Calculated properties

We ran DFT-LDA on Fe5Al3 (space group Im-3m) (+2% biaxial strain in the (001) plane) and found that its density of states within about 0.2 eV of the Fermi level is 0.963 states/eV per atom, its spin polarisation near the Fermi level is -39.84 %, its largest spin moment on one atom is 2.092 μB, its magnetocrystalline anisotropy (positive for an easy axis) is 0.015 meV/atom, its magnetocrystalline anisotropy per volume (positive for an easy axis) is 0.223 MJ/m³ and its orbital moment of the most magnetic element is 0.031 μB.